PBEsol on rescaled r2SCAN geometries predicts that a free-standing 1.78 nm thick (111) film of Ir (Fm-3m) (8 atomic layers, 300 K, current along [10-1]) (remark: not checked against measurements) has a ballistic conductance per width of 39.7 G₀/nm, a ballistic conductance per cross-sectional area of 1.74 ×10¹⁵ S/m², a ratio to the bulk's ballistic conductance per area of 0.850 and a ratio to the bulk's conductivity (at the same constant relaxation time) of 0.713.
r2SCAN gives a free-standing 3.1 nm thick (111) film of Cu (copper) (Fm-3m) (thickness: 15 atomic layers, top-side adsorbate: ordered F at 9 atoms/nm², temperature: 300 K, transport direction: [10-1]) (remark: not checked against measurements) a ballistic conductance per width of 35.9 G₀/nm, a ballistic conductance per cross-sectional area of 0.899 ×10¹⁵ S/m², a ratio to the bulk's ballistic conductance per area of 0.765, a ratio to the bulk's conductivity (at the same constant relaxation time) of 0.621 and a ratio to the clean film's ballistic conductance (along the same crystal direction) of 0.771.